wurtzite Al0.75Sc0.25N with Ca on 2.08% of the cation sites and Si on 2.08% of the cation sites, stress-free, one quasi-random Al34Sc12SiCaN48 cell
functional: r²SCAN
remark: the same calculation in r2SCAN+rVV10 missed its lab check
electromechanical coupling kt²: 13.8 %

Pt(111) (clean surface), reaction Ru(tmm)(CO)3 → Ru(tmm)(CO)2* + CO* (Ru(tmm)(CO)3 = tricarbonyl(trimethylenemethane)ruthenium), 1.07 nm² of surface per supercell
functional: optB88-vdW//r²SCAN+rVV10
remark: r2SCAN+rVV10 missed its lab check on barriers; its electronic state is in doubt; the adsorbed molecule has a nearly broken bond
activation barrier (from the adsorbed state): 0.32 eV

diffusion of the interstitial N in bulk CsCl-type NiAl
functional: PBEsol
remark: not checked against measurements
migration barrier: 0.51 eV

ZrO2 (polar orthorhombic, No. 29) doped with Y and Ta on 3.12% and 3.12% of the cation sites respectively, zero external stress, single Zr30YTaO64 SQS cell, concerted ferroelectric switching via tetragonal geometry
functional: HSE06 on r²SCAN+rVV10 geometries
calculated band gap (at the transition state): 5.50 eV

Mo((CH3)3CN)(N(CH3)2) adsorbed on Mo/N-terminated β-Mo2N(001)
functional: optB88-vdW//rev-vdW-DF2
remark: the same calculation in rev-vdW-DF2 missed its lab check; the program warned about an electronic state
formation energy (against Mo(s), CH4(g), NH3(g) and H2(g)): 2.46 eV

Ta3Ge [I-4], r2SCAN structure
functional: r²SCAN
mean Fermi velocity: 1.93 ×10⁵ m/s

cobalt disilicide [#225], solute Ag atoms, chemical potentials bounded by the elemental phases or spontaneous vacancy formation, competing compounds not considered
functional: optB86b-vdW on r²SCAN geometries
remark: not checked against measurements; this route is in doubt
equilibrium activation energy of diffusion as an interstitial, from its most stable site (Co-rich): 3.25 eV
equilibrium activation energy of diffusion as an interstitial, from its most stable site (Si-rich): 3.49 eV

diamond cubic silicon, pair made of substitutional gold and hydrogen in an interstitial position (Au_Si–H_i), charge 0, spin 1, about Cs symmetry, nucleus: Si with 4 Si at 2.35 to 2.36 Å, 3.77 Å from the atom with the most spin, mean of 2 alike
functional: r²SCAN on HSE06 geometries
remark: the ground state is unsure; the isotropic part lacks core polarization
isotropic ²⁹Si hyperfine coupling a: -11.3 MHz
axial ²⁹Si hyperfine coupling b (A∥ = a + 2b): -2.24 MHz

cleavage of CH2CCH* into CH2* and CHC* on MnP-type RhSi(011) terminated by Si (axis convention b < a < c)
functional: r²SCAN+rVV10//rev-vdW-DF2
remark: the same calculation in rev-vdW-DF2 missed its lab check
activation barrier from the adsorbed reactant: 1.78 eV

a-TiO2 slab with 4.1 surface OH per nm², bis(dimethylamino)dimethylsilane adsorbed, 1.46 nm² of surface per supercell
functional: transition-state theory on r²SCAN+rVV10
remark: not checked against measurements; one patch of a glass that a learned potential made
Arrhenius activation energy of molecular desorption (250 °C): 1.22 eV
log10 of the prefactor of molecular desorption in s⁻¹ (250 °C): 20.7
log10 of the rate constant of molecular desorption in s⁻¹ (150 °C): 6.1
log10 of the rate constant of molecular desorption in s⁻¹ (250 °C): 8.9
log10 of the rate constant of molecular desorption in s⁻¹ (350 °C): 10.8
log10 of the rate constant of molecular desorption in s⁻¹ (450 °C): 12.1

a free-standing (-111) film of 5 cation layers cut from monoclinic (P21/c) Hf0.5Zr0.5O2, Hf and Zr in alternate planes, with 3 H2O taken up on each face per 44 Å² cell
functional: LDA on r²SCAN+rVV10 geometries
remark: not checked against measurements
energy relative to the bulk monoclinic (P21/c) phase and free H2O at 0 K: -107.8 meV per cation

transformation of Ti(NH2)3(NHTi(NH2)3) into Ti(NH2)4 and Ti(OH)(NH2)3 by reaction with H2O under aqueous conditions, undissociated species, c = 1 mol/L, pure H2O as implicit solvent only
functional: ωB97M-V/SMD//B3LYP-D4
remark: checked against only a few measurements
Gibbs energy of reaction at 25 °C: -93.4 kJ/mol
electronic energy of reaction: -76.7 kJ/mol

gaseous VOF3, name: trifluorooxovanadium
functional: binary-encounter-Bethe (BEB) theory on Hartree-Fock orbitals with an ωB97M-V threshold
remark: not checked against measurements; Hartree-Fock's electronic state may differ from DFT's
total electron-impact ionization cross section at 200 eV: 6.22 Å²
total electron-impact ionization cross section at 500 eV: 4.22 Å²
total electron-impact ionization cross section at 1000 eV: 2.72 Å²

a-In–Ga–Zn–O with cation ratio In:Ga:Zn = 5:1:6, O atom (bonded to 1 In and 3 Zn; 2.98 Å from the defect) at an O vacancy holding one H (charge +1; as H on metal; the missing O was bonded to 2 In and 2 Zn; nearest metals Zn at 2.2 Å, In at 2.2 Å, Zn at 2.6 Å, Zn at 2.6 Å and In at 2.7 Å)
functional: HSE06 on r²SCAN geometries
remark: such values missed their lab check; a learned potential made the glass
quadrupole coupling C_Q of ¹⁷O: -1.55 MHz

body-centered cubic molybdenum, interstitial hydrogen diffusion, path: the lowest for long-range travel
functional: PBEsol
remark: this method missed its lab check
lowest principal value of the saddle's elastic dipole less the ground state's orientation average (positive if it expands the crystal): -2.4 eV
middle principal value of the saddle's elastic dipole less the ground state's orientation average (positive if it expands the crystal): -0.2 eV
highest principal value of the saddle's elastic dipole less the ground state's orientation average (positive if it expands the crystal): 2.9 eV

methyl-functionalized amorphous SiO2 (model of SiOCH) with 2.8 Si-CH3/nm² and 1.4 OH/nm², reaction OH* + pyrrole → NC4H4* + H2O, surface cell area 1.45 nm², p = 10 Pa
functional: transition-state theory on rev-vdW-DF2//r²SCAN+rVV10
remark: this method missed its lab check on sticking probabilities; one patch of a glass that a learned potential made; the slab may have a lower form
Arrhenius activation energy of the reaction from the adsorbed state (250 °C): 1.82 eV
log10 of the rate constant of the reaction from the adsorbed state in s⁻¹ (250 °C): -5.8
log10 of the reverse rate constant in s⁻¹ (250 °C): -0.4
log10 of the reaction probability per collision (250 °C): -17.0

bond-breaking step that turns adsorbed BBB into adsorbed B2 plus boron adatom on Al/Sc-terminated Al3Sc(111)
functional: harmonic transition-state theory on r²SCAN+rVV10//rev-vdW-DF2
remark: the same calculation in rev-vdW-DF2 missed its lab check on barriers; the surface itself rearranges
log10 of the forward rate constant in s⁻¹ (200 °C): 2.6
log10 of the forward rate constant in s⁻¹ (300 °C): 4.5
log10 of the forward rate constant in s⁻¹ (400 °C): 5.8

amorphous gallium zinc oxide with an atomic Ga:Zn ratio of 1:5, Zn atom (bonded to 3 O at 1.84 to 1.92 Å), defect-free quenched configuration #2
functional: r²SCAN with semicore states
remark: such values missed their lab check; a learned potential made the glass
quadrupole coupling C_Q of ⁶⁷Zn: 53.8 MHz

bare TiN(100), p-toluidine adsorbed, 1.16 nm² cell
functional: transition-state theory on rev-vdW-DF2//r²SCAN+rVV10
remark: not checked against measurements
Arrhenius activation energy of molecular desorption (250 °C): 1.21 eV
log10 of the rate constant of molecular desorption in s⁻¹ (150 °C): 4.0
log10 of the rate constant of molecular desorption in s⁻¹ (250 °C): 6.8
log10 of the rate constant of molecular desorption in s⁻¹ (350 °C): 8.6
log10 of the rate constant of molecular desorption in s⁻¹ (450 °C): 9.9

surface-fluorinated bixbyite In2O3(111) (F coverage: 3.4 atoms/nm²), reaction In* + F* + HCOOH(g) → In(HCOO)* + HF(g) at a top In atom (originally bonded to 3 O and 3 F), periodic surface cell, 1.78 nm² in area
functional: ωB97M-V//r²SCAN+rVV10
remark: not checked against measurements; a state may be metastable
reaction energy of the ligand's uptake: -0.11 eV

aminated monoclinic HfO2(001) (bridging NH2: 3.8 nm⁻², bridging OH: 3.8 nm⁻²), C atom (bonded to 3 H and C) of intact adsorbed EtSH, adsorbed at a surface density of 0.95 × 10¹⁴ per cm²
functional: PBEsol ΔSCF on r²SCAN+rVV10 geometries
remark: not checked against measurements; the surface is metastable, as it has a lower form
core-level C 1s binding-energy shift (relative to C bonded to 3 H and C in gaseous EtSH): -0.77 eV

the gas-phase ligand exchange TiF4 + SiH2I2 → TiF3I + SiH2FI
functional: PBE0-D3(BJ)//ωB97X-D3(BJ)
remark: not checked against measurements
activation enthalpy at 298 K (from separated reactants, singlet path): 64.5 kJ/mol

w-aluminum nitride, carbon at the nitrogen position (CN), spin state with total moment 1 μB for defect charge 0 and 0 μB for defect charge -1
functional: DD-r²SCAN
remark: this level is far from its measurements; such values missed their lab check
vertical emission energy if radiative (electron capture at charge 0): 3.55 eV
vertical photoionization energy (electron release from charge -1): 5.22 eV
vertical emission energy if radiative (hole capture at charge -1): 1.42 eV
vertical photoionization energy (hole release from charge 0): 3.10 eV

gaseous Zn(NH2)⁻, singlet, anion of: amidozinc
functional: ωB97X-D3(BJ)
harmonic wavenumber (mode 1 of 6 in ascending order): 322 cm-1
harmonic wavenumber (mode 2 of 6 in ascending order): 404 cm-1
harmonic wavenumber (mode 3 of 6 in ascending order): 490 cm-1
harmonic wavenumber (mode 4 of 6 in ascending order): 1530 cm-1
harmonic wavenumber (mode 5 of 6 in ascending order): 3447 cm-1
harmonic wavenumber (mode 6 of 6 in ascending order): 3546 cm-1